Calculated properties

crystal & space group & case & functional & surface energy γ [J/m^2] \\
\hline
LaNiGa & P21/c & (010) surface, ending in Ni over LaGa & r²SCAN & 1.1 \\
Co2Al5 & P63/mmc & (0001) surface, ending in half a plane of Al over 3 Al & r²SCAN & 1.6 \\
RbCON4H & P-1 & (001) surface, ending in O over C & r²SCAN & 0.1 \\
(10-11)-oriented perovskite LaNiO3 surface & R-3c, rhombohedral & half a plane of LaO termination above O & r²SCAN & 1.6 \\
(0001)-oriented Al6C3N2 surface & R-3m, rhombohedral & Al termination above C & r²SCAN & 1.2 \\
(001)-oriented FePSe surface & P21/c, monoclinic & P termination above Se & r²SCAN & 0.8 \\
(011)-oriented β-barium metaphosphate surface & - & BaO termination above PO2 & r²SCAN & 0.7 \\
black dioptase (copper(II) metasilicate) & - & (10-11) surface, Cu termination above 2 O & r²SCAN & 0.7 \\
(001)-oriented BiScO4 surface & P2/c, monoclinic & half a plane of O termination above half a plane of O and BiSc & r²SCAN & 1.1 \\
(110)-oriented AgVP2S6 surface & P2/c, monoclinic & half a plane of S termination above S, Ag, P, half a plane of S and S & r2SCAN+rVV10 & 0.3 \\
(20-1)-oriented La6SbP2Te3 surface & C2/m, monoclinic & half a plane of Te termination above 3 La & r2SCAN+rVV10 & 1.1 \\
(110)-oriented Ag3Hf2F14 surface & P-1, triclinic & F termination above Ag & r²SCAN & 0.4 \\